When a polar o-phase (Pca21) ZrO2 (101) film with 4 layers of metal ions and vacuum on both sides (spontaneous polarization along c, positive termination takes up 1 OH⁻ and negative termination 1 H⁺, both per 37 Å²) is calculated with one-shot HSE06 on r²SCAN+rVV10 orbitals and geometries (remark: not checked against measurements; sensitive to the arrangement of H; the k-mesh can miss a band edge), the electron affinity (from the bulk band edge, polarization's positive face) is 1.50 eV and the electron affinity (from the bulk band edge, polarization's negative face) is 1.70 eV. We ran r²SCAN ΔSCF on r²SCAN+rVV10 geometries on an N atom (in C8H25N4Sn; bonded to 2 C and Sn, and to Ga of the surface) of reacted Sn(NMe2)4 (turned into C8H25N4Sn (with H from the slab, on Ga and O)) on am-InGaZnO4 with a surface OH concentration of 6.9 per nm² (areal coverage of 0.86 per square nanometer) (remark: its lab check passed, but had no case like this; one small patch, and a learned potential made the glass; the surface is metastable, as it has a lower form; other products may be lower) and found that its core-level N 1s binding energy (from the vacuum level of the adsorbate-free surface, calibrated to one measured line) is 403.96 eV. When the N_i defect in β-trisilicon tetranitride [P63/m, hexagonal] (charge +2, spin 1/2, about Cs symmetry, nucleus: N with 3 Si at 1.67 to 1.73 Å, 3.67 Å from the atom with the most spin) is calculated with r²SCAN on HSE06 geometries (remark: in a test radical the isotropic part was over 25% off the all-electron value), the isotropic ¹⁴N hyperfine coupling a is 4.52 MHz and the axial ¹⁴N hyperfine coupling b (A∥ = a + 2b) is 1.48 MHz. We ran scalar-relativistic r²SCAN on a neutral Cr atom interacting with a neutral Sr atom in vacuum (ΔE = E_pair − ΣE_atom, lowest electronic state identified) (remark: not checked against measurements) and found that its interaction energy (0.6 Å apart) is 870.8 eV, its interaction energy (0.7 Å apart) is 518.4 eV, its interaction energy (0.8 Å apart) is 309.9 eV, its interaction energy (0.9 Å apart) is 188.0 eV, its interaction energy (1 Å apart) is 119.1 eV and its interaction energy (1.1 Å apart) is 75.93 eV. We ran PBEsol (partly with r²SCAN force constants) + T-matrix and Boltzmann transport on the P_O defect in α-beryllium monoxide (uncharged, 1 unpaired spin per defect, 1×10^20 defects per cm³, mean over directions) (remark: the same calculation in r2SCAN missed its lab check; leaves out scattering by the defect's spin or reorientation; the change in the bonds probably reaches beyond the atoms calculated; from a small supercell, whose images affect the defect strongly; rough, as an atom is too loosely held to be harmonic) and found that its lattice thermal conductivity at 300 K (with only the defect's mass change) is 272 W/(m K) and its lattice thermal conductivity at 300 K (with only the defect's force-constant change) is 132 W/(m K). When the gas-phase DEA reaction Si2Br6 + e⁻ → SiBr3SiBr2 + Br⁻ (parent molecule: hexabromodisilane) is calculated with ωB97M-V//ωB97X-D3(BJ) (remark: not checked against measurements), the thermochemical threshold energy at 0 K is 0.52 eV. We ran RPBE + defect scattering theory on the O_i defect in elemental ruthenium (Ru) [P63/mmc, hexagonal] and found that its residual resistivity in the dilute limit (averaged over directions) is 6.63 μΩ cm per at.%. We ran rev-vdW-DF2 on the band of the O-H stretch of hydrogen-bonded OH bonded to Si (the higher in wavenumber of 2 such; 2 modes per cell) on amorphous SiO2 surface model (OH coverage = 4.1 nm⁻²) (lateral cell size 1.5 nm²) (remark: one small patch, and a learned potential made the glass) and found that its mean length of the stretching bonds is 0.984 Å.